At the optB88-vdW//rev-vdW-DF2 level, cyclo[CH2CH2CH2CHCH] adsorbed on N-terminated ε-TaN(10-11) (remark: the same calculation in rev-vdW-DF2 missed its lab check on binding energies) shows a Gibbs adsorption energy within the harmonic approximation at 200 °C and 10 Pa of -0.65 eV, a Gibbs adsorption energy within the harmonic approximation at 300 °C and 10 Pa of -0.36 eV and a Gibbs adsorption energy within the harmonic approximation at 400 °C and 10 Pa of -0.08 eV.

At the optB88-vdW//rev-vdW-DF2 level, AlH$_{2}$Br(ads) on Al$_{3}$Ta(110) with Al termination (remark: the same calculation in rev-vdW-DF2 missed its lab check on binding energies) shows a Gibbs adsorption energy within the harmonic approximation at 200 °C and 10 Pa of -0.78 eV, a Gibbs adsorption energy within the harmonic approximation at 300 °C and 10 Pa of -0.51 eV and a Gibbs adsorption energy within the harmonic approximation at 400 °C and 10 Pa of -0.25 eV.

According to r²SCAN+rVV10//rev-vdW-DF2, zinc adatom on the (110) surface of molybdenum (remark: the same calculation in rev-vdW-DF2 missed its lab check on binding energies) has a Gibbs adsorption energy within the harmonic approximation at 200 °C and 10 Pa of -0.95 eV, a Gibbs adsorption energy within the harmonic approximation at 300 °C and 10 Pa of -0.75 eV and a Gibbs adsorption energy within the harmonic approximation at 400 °C and 10 Pa of -0.55 eV.

At the rev-vdW-DF2 level, C$_{2}$H$_{6}$ adsorbed on the Al/Sc-terminated Al$_{3}$Sc(111) surface (remark: this method missed its lab check on binding energies) shows a Gibbs adsorption energy within the harmonic approximation at 200 °C and 10 Pa of 0.70 eV, a Gibbs adsorption energy within the harmonic approximation at 300 °C and 10 Pa of 0.89 eV and a Gibbs adsorption energy within the harmonic approximation at 400 °C and 10 Pa of 1.09 eV.

At the rev-vdW-DF2 level, cyclo-CH$_{2}$CH$_{2}$CH$_{2}$CHCH adsorbed on Rh(111) (remark: this method missed its lab check on binding energies) shows a Gibbs adsorption energy within the harmonic approximation at 200 °C and 10 Pa of -0.17 eV, a Gibbs adsorption energy within the harmonic approximation at 300 °C and 10 Pa of 0.10 eV and a Gibbs adsorption energy within the harmonic approximation at 400 °C and 10 Pa of 0.37 eV.

At the rev-vdW-DF2 level, SiBr2I2 adsorbed on Si-terminated NbSi2(10-12) (remark: this method missed its lab check on binding energies) shows a Gibbs adsorption energy within the harmonic approximation at 200 °C and 10 Pa of 0.58 eV, a Gibbs adsorption energy within the harmonic approximation at 300 °C and 10 Pa of 0.85 eV and a Gibbs adsorption energy within the harmonic approximation at 400 °C and 10 Pa of 1.12 eV.

At the RPBE//rev-vdW-DF2 level, Al(CH$_{3}$CH(CH$_{2}$)CH$_{3}$)I2 on the Al-terminated γ-TiAl(110) surface (remark: the same calculation in rev-vdW-DF2 missed its lab check on binding energies; some starts fell apart, so it may be short-lived) shows a Gibbs adsorption energy within the harmonic approximation at 200 °C and 10 Pa of 0.59 eV, a Gibbs adsorption energy within the harmonic approximation at 300 °C and 10 Pa of 0.88 eV and a Gibbs adsorption energy within the harmonic approximation at 400 °C and 10 Pa of 1.16 eV.

According to rev-vdW-DF2, CO on tetragonal MoSi$_{2}$(112) with Si termination (remark: this method missed its lab check on binding energies) has a Gibbs adsorption energy within the harmonic approximation at 200 °C and 10 Pa of 0.41 eV, a Gibbs adsorption energy within the harmonic approximation at 300 °C and 10 Pa of 0.64 eV and a Gibbs adsorption energy within the harmonic approximation at 400 °C and 10 Pa of 0.87 eV.

At the r²SCAN+rVV10//rev-vdW-DF2 level, AlH$_{2}$(hfac)(ads) on Ru(0001) (hfac: hexafluoroacetylacetonate) (remark: the same calculation in rev-vdW-DF2 missed its lab check on binding energies; some starts fell apart, so it may be short-lived) shows a Gibbs adsorption energy within the harmonic approximation at 200 °C and 10 Pa of -3.08 eV, a Gibbs adsorption energy within the harmonic approximation at 300 °C and 10 Pa of -2.77 eV and a Gibbs adsorption energy within the harmonic approximation at 400 °C and 10 Pa of -2.46 eV.

According to r²SCAN+rVV10//rev-vdW-DF2, SiH3OC(CH3)(CHC(CH3)(O)) adsorbed on Pt(111) (remark: the same calculation in rev-vdW-DF2 missed its lab check on binding energies; a lower, chelated state may have been missed) has a Gibbs adsorption energy within the harmonic approximation at 200 °C and 10 Pa of -0.28 eV, a Gibbs adsorption energy within the harmonic approximation at 300 °C and 10 Pa of 0.00 eV and a Gibbs adsorption energy within the harmonic approximation at 400 °C and 10 Pa of 0.28 eV.

According to r²SCAN+rVV10//rev-vdW-DF2, Ir(EtCp)(cod) adsorbed on Ir(211) (cod: 1,5-cyclooctadiene) (remark: the same calculation in rev-vdW-DF2 missed its lab check on binding energies) has a Gibbs adsorption energy within the harmonic approximation at 200 °C and 10 Pa of -3.62 eV, a Gibbs adsorption energy within the harmonic approximation at 300 °C and 10 Pa of -3.28 eV and a Gibbs adsorption energy within the harmonic approximation at 400 °C and 10 Pa of -2.94 eV.

According to r²SCAN+rVV10//rev-vdW-DF2, CH$_{3}$CHCH$_{2}$ adsorbed on the silicon-terminated (021) face of the C49 polymorph of TiSi$_{2}$ (a axis shortest, b axis longest) (remark: the same calculation in rev-vdW-DF2 missed its lab check on binding energies) has a Gibbs adsorption energy within the harmonic approximation at 200 °C and 10 Pa of 0.01 eV, a Gibbs adsorption energy within the harmonic approximation at 300 °C and 10 Pa of 0.28 eV and a Gibbs adsorption energy within the harmonic approximation at 400 °C and 10 Pa of 0.55 eV.

At the rev-vdW-DF2 level, Ni(EtCp)2 adsorbed on Ni-terminated δ-Ni2Si(100) (axes b < a < c) (remark: this method missed its lab check on binding energies) shows a Gibbs adsorption energy within the harmonic approximation at 200 °C and 10 Pa of -0.55 eV, a Gibbs adsorption energy within the harmonic approximation at 300 °C and 10 Pa of -0.24 eV and a Gibbs adsorption energy within the harmonic approximation at 400 °C and 10 Pa of 0.08 eV.

At the r²SCAN+rVV10//rev-vdW-DF2 level, H2O adsorbed on Si-terminated IrSi(011) (axes b < a < c) (remark: the same calculation in rev-vdW-DF2 missed its lab check on binding energies) shows a Gibbs adsorption energy within the harmonic approximation at 200 °C and 10 Pa of 0.21 eV, a Gibbs adsorption energy within the harmonic approximation at 300 °C and 10 Pa of 0.43 eV and a Gibbs adsorption energy within the harmonic approximation at 400 °C and 10 Pa of 0.64 eV.

At the r²SCAN+rVV10//rev-vdW-DF2 level, surface-bound HI on (001)-oriented, Mo/N-terminated beta-phase Mo$_{2}$N (remark: the same calculation in rev-vdW-DF2 missed its lab check on binding energies) shows a Gibbs adsorption energy within the harmonic approximation at 200 °C and 10 Pa of 0.19 eV, a Gibbs adsorption energy within the harmonic approximation at 300 °C and 10 Pa of 0.41 eV and a Gibbs adsorption energy within the harmonic approximation at 400 °C and 10 Pa of 0.62 eV.

At the RPBE//rev-vdW-DF2 level, Al(N(CH$_{3}$)$_{2}$)F$_{2}$ adsorbed on Al-terminated RuAl(100) (remark: the same calculation in rev-vdW-DF2 missed its lab check on binding energies) shows a Gibbs adsorption energy within the harmonic approximation at 200 °C and 10 Pa of -0.48 eV, a Gibbs adsorption energy within the harmonic approximation at 300 °C and 10 Pa of -0.19 eV and a Gibbs adsorption energy within the harmonic approximation at 400 °C and 10 Pa of 0.10 eV.

At the r²SCAN+rVV10//rev-vdW-DF2 level, CH$_{2}$CHCCH adsorbed on the Al/Co-terminated CoAl(110) surface (remark: the same calculation in rev-vdW-DF2 missed its lab check on binding energies; the slab's lower magnetic state isn't used) shows a Gibbs adsorption energy within the harmonic approximation at 200 °C and 10 Pa of -2.23 eV, a Gibbs adsorption energy within the harmonic approximation at 300 °C and 10 Pa of -1.92 eV and a Gibbs adsorption energy within the harmonic approximation at 400 °C and 10 Pa of -1.62 eV.

At the RPBE//rev-vdW-DF2 level, AlH$_{2}$F adsorbed on the Al/Ni-terminated NiAl(110) surface (remark: the same calculation in rev-vdW-DF2 missed its lab check on binding energies) shows a Gibbs adsorption energy within the harmonic approximation at 200 °C and 10 Pa of -0.12 eV, a Gibbs adsorption energy within the harmonic approximation at 300 °C and 10 Pa of 0.14 eV and a Gibbs adsorption energy within the harmonic approximation at 400 °C and 10 Pa of 0.40 eV.

At the rev-vdW-DF2 level, CH$_{2}$CO(ads) on CoSi$_{2}$(111) with Si termination (remark: this method missed its lab check on binding energies) shows a Gibbs adsorption energy within the harmonic approximation at 200 °C and 10 Pa of -0.31 eV, a Gibbs adsorption energy within the harmonic approximation at 300 °C and 10 Pa of -0.03 eV and a Gibbs adsorption energy within the harmonic approximation at 400 °C and 10 Pa of 0.25 eV.

At the rev-vdW-DF2 level, SiH4 adsorbed on Sc/Si-terminated ScSi(010) (axes c < a < b) (remark: this method missed its lab check on binding energies) shows a Gibbs adsorption energy within the harmonic approximation at 200 °C and 10 Pa of -0.01 eV, a Gibbs adsorption energy within the harmonic approximation at 300 °C and 10 Pa of 0.22 eV and a Gibbs adsorption energy within the harmonic approximation at 400 °C and 10 Pa of 0.44 eV.

According to RPBE//rev-vdW-DF2, CH$_{3}$CCH adsorbed on the Al/Ir-terminated IrAl(110) surface (remark: the same calculation in rev-vdW-DF2 missed its lab check on binding energies) has a Gibbs adsorption energy within the harmonic approximation at 200 °C and 10 Pa of -0.47 eV, a Gibbs adsorption energy within the harmonic approximation at 300 °C and 10 Pa of -0.20 eV and a Gibbs adsorption energy within the harmonic approximation at 400 °C and 10 Pa of 0.07 eV.

At the rev-vdW-DF2 level, CH$_{2}$NH adsorbed on the Co (0001) facet (remark: this method missed its lab check on binding energies) shows a Gibbs adsorption energy within the harmonic approximation at 200 °C and 10 Pa of -0.24 eV, a Gibbs adsorption energy within the harmonic approximation at 300 °C and 10 Pa of 0.03 eV and a Gibbs adsorption energy within the harmonic approximation at 400 °C and 10 Pa of 0.30 eV.

According to r²SCAN+rVV10//rev-vdW-DF2, CH$_{3}$NCH$_{2}$ adsorbed on the Ni/Si-terminated NiSi(111) surface (remark: the same calculation in rev-vdW-DF2 missed its lab check on binding energies) has a Gibbs adsorption energy within the harmonic approximation at 200 °C and 10 Pa of -1.33 eV, a Gibbs adsorption energy within the harmonic approximation at 300 °C and 10 Pa of -1.05 eV and a Gibbs adsorption energy within the harmonic approximation at 400 °C and 10 Pa of -0.77 eV.

At the rev-vdW-DF2 level, WI$_{4}$ adsorbed on the W (110) facet (remark: this method missed its lab check on binding energies; some starts fell apart, so it may be short-lived) shows a Gibbs adsorption energy within the harmonic approximation at 200 °C and 10 Pa of -5.75 eV, a Gibbs adsorption energy within the harmonic approximation at 300 °C and 10 Pa of -5.45 eV and a Gibbs adsorption energy within the harmonic approximation at 400 °C and 10 Pa of -5.16 eV.